Calculated properties

1. Hf0.5Zr0.5O2 in the tetragonal P42/nmc phase, in-plane cell vectors of the polar phase's (011) plane scaled by -3% biaxial strain, own orientation of lowest energy, one special quasi-random Hf16Zr16O64 cell: PBEsol (remark: the same calculation in r2SCAN+rVV10 missed its lab check; the tetragonal cell is distorted, and is tetragonal only on average) ΔE vs. polar Pca21 film -51.8 meV per formula unit
2. neodymium-doped ZrO2, antipolar orthorhombic phase (Pbca), 6.25% of cation sites doped, 1.56% of oxygen sites vacant as compensation, in-plane cell vectors of the polar phase's (111) plane scaled by +2% biaxial strain, own orientation of lowest energy, one special quasi-random Zr30Nd2O63 cell: LDA (remark: not checked against measurements) ΔE vs. polar Pca21 film -6.3 meV per formula unit
3. barium-doped Hf0.5Zr0.5O2, antipolar orthorhombic phase (Pbca), 6.25% of cation sites doped, 3.12% of oxygen sites vacant as compensation, in-plane cell vectors of the polar phase's (001) plane scaled by +2% biaxial strain, own orientation of lowest energy, one special quasi-random Hf15Zr15Ba2O62 cell: HSE06 on r2SCAN+rVV10 geometries (remark: not checked against measurements) ΔE vs. polar Pca21 film -27.7 meV per formula unit
4. antipolar orthorhombic (Pbca) HfO2 with Ti on 12.5% of the cation sites, clamped to the polar phase's (001) plane at 0% biaxial strain, in its own lowest orientation, one quasi-random Hf28Ti4O64 cell: r2SCAN (remark: not checked against measurements) ΔE vs. polar Pca21 film -4.9 meV per formula unit
5. gadolinium-doped HfO2, antipolar orthorhombic phase (Pbca), 6.25% of cation sites doped, 1.56% of oxygen sites vacant as compensation, in-plane cell vectors of the polar phase's (001) plane scaled by -3% biaxial strain, own orientation of lowest energy, one special quasi-random Hf30Gd2O63 cell: HSE06 on r2SCAN+rVV10 geometries (remark: not checked against measurements) ΔE vs. polar Pca21 film -89.1 meV per formula unit
6. vacancy-compensated Be-doped Pca2₁ Hf0.5Zr0.5O2, Be on 3.12% of cation sites and vacancies on 1.56% of O sites, in-plane cell vectors of the polar phase's (001) plane scaled by 0% biaxial strain, own orientation of lowest energy, one special quasi-random Zr16Hf15BeO63 cell: r2SCAN+rVV10 (remark: not checked against measurements) ΔE vs. polar Pca21 film 0.0 meV per formula unit
7. monoclinic (P21/c) ZrO2 with La on 6.25% of the cation sites and compensating vacancies on 1.56% of the O sites, clamped to the polar phase's (001) plane at -2% biaxial strain, in its own lowest orientation, one quasi-random Zr30La2O63 cell: r2SCAN+rVV10 (remark: not checked against measurements) ΔE vs. polar Pca21 film -1.7 meV per formula unit
8. tetragonal (P42/nmc) Hf0.5Zr0.5O2:Zn with Zn at a cation-site fraction of 3.12% and compensating V_O at an O-site fraction of 1.56%, in-plane cell vectors of the polar phase's (001) plane scaled by -2% biaxial strain, own orientation of lowest energy, one special quasi-random Zr16Hf15ZnO63 cell: HSE06 on r2SCAN+rVV10 geometries (remark: the same calculation in r2SCAN+rVV10 missed its lab check) ΔE vs. polar Pca21 film 23.9 meV per formula unit
9. HfO2 in the orthorhombic Pbcn structure with 6.25% Ti substitution on the cation sublattice, in-plane cell vectors of the polar phase's (001) plane scaled by +1% biaxial strain, own orientation of lowest energy, one special quasi-random Hf30Ti2O64 cell: PBEsol (remark: not checked against measurements) ΔE vs. polar Pca21 film 84.0 meV per formula unit
10. gallium-doped Hf0.5Zr0.5O2, antipolar orthorhombic phase (Pbca), 12.5% of cation sites doped, 3.12% of oxygen sites vacant as compensation, in-plane cell vectors of the polar phase's (001) plane scaled by +2% biaxial strain, own orientation of lowest energy, one special quasi-random Hf14Zr14Ga4O62 cell: LDA (remark: not checked against measurements; the polar phase is strongly distorted) ΔE vs. polar Pca21 film 22.6 meV per formula unit
11. HfO2:La (6.25 cat%) in the monoclinic P21/c phase with compensating V_O on 1.56% of sites, in-plane cell vectors of the polar phase's (001) plane scaled by -1% biaxial strain, own orientation of lowest energy, one special quasi-random Hf30La2O63 cell: r2SCAN+rVV10 (remark: not checked against measurements) ΔE vs. polar Pca21 film -9.7 meV per formula unit
12. vacancy-compensated Ga-doped Pca2₁ ZrO2, Ga on 6.25% of cation sites and vacancies on 1.56% of O sites, in-plane cell vectors of the polar phase's (111) plane scaled by 0% biaxial strain, own orientation of lowest energy, one special quasi-random Zr30Ga2O63 cell: HSE06 on r2SCAN+rVV10 geometries (remark: not checked against measurements) ΔE vs. polar Pca21 film 0.0 meV per formula unit
13. polar o-ZrO2 with 6.25% of the cations replaced by Sn, in-plane cell vectors of the polar phase's (111) plane scaled by 0% biaxial strain, own orientation of lowest energy, one special quasi-random Zr30Sn2O64 cell: r2SCAN+rVV10 (remark: not checked against measurements) ΔE vs. polar Pca21 film 0.0 meV per formula unit
14. HfO2:Er (6.25 cat%) in the monoclinic P21/c phase with compensating V_O on 1.56% of sites, in-plane cell vectors of the polar phase's (001) plane scaled by -2% biaxial strain, own orientation of lowest energy, one special quasi-random Hf30Er2O63 cell: r2SCAN (remark: not checked against measurements) ΔE vs. polar Pca21 film -36.1 meV per formula unit
15. monoclinic (P21/c) Hf0.5Zr0.5O2 with Sr on 3.12% of the cation sites and compensating vacancies on 1.56% of the O sites, clamped to the polar phase's (111) plane at 0% biaxial strain, in its own lowest orientation, one quasi-random Zr16Hf15SrO63 cell: r2SCAN (remark: not checked against measurements; the monoclinic phase is strongly distorted) ΔE vs. polar Pca21 film 32.9 meV per formula unit
16. monoclinic (P21/c) HfO2 with Gd on 12.5% of the cation sites and compensating vacancies on 3.12% of the O sites, clamped to the polar phase's (001) plane at +2% biaxial strain, in its own lowest orientation, one quasi-random Hf28Gd4O62 cell: LDA (remark: not checked against measurements) ΔE vs. polar Pca21 film -49.2 meV per formula unit
17. vacancy-compensated Mg-doped Pca2₁ ZrO2, Mg on 6.25% of cation sites and vacancies on 3.12% of O sites, in-plane cell vectors of the polar phase's (111) plane scaled by 0% biaxial strain, own orientation of lowest energy, one special quasi-random Zr30Mg2O62 cell: PBEsol (remark: not checked against measurements) ΔE vs. polar Pca21 film -1.2 meV per formula unit
18. polar orthorhombic ZrO2 (S.G. 29, Pca21), 3.12% O site vacancies, uncompensated, constrained to polar-phase (001) (ε_biaxial = 0%), own most stable orientation, Zr32O62 per cell: r2SCAN (remark: not checked against measurements) ΔE vs. polar Pca21 film 0.0 meV per formula unit
19. calcium-doped Hf0.5Zr0.5O2, antipolar orthorhombic phase (Pbca), 6.25% of cation sites doped, 3.12% of oxygen sites vacant as compensation, in-plane cell vectors of the polar phase's (001) plane scaled by -2% biaxial strain, own orientation of lowest energy, one special quasi-random Hf15Zr15Ca2O62 cell: r2SCAN (remark: not checked against measurements) ΔE vs. polar Pca21 film -45.3 meV per formula unit
20. polar orthorhombic (Pca21) ZrO2 with Y on 12.5% of the cation sites and compensating vacancies on 3.12% of the O sites, clamped to the polar phase's (111) plane at +2% biaxial strain, in its own lowest orientation, one quasi-random Zr28Y4O62 cell: r2SCAN+rVV10 (remark: not checked against measurements; the polar phase is strongly distorted; a more distorted form of the stress-free polar phase is lower; the best-oriented polar phase is strongly distorted) ΔE vs. polar Pca21 film 0.0 meV per formula unit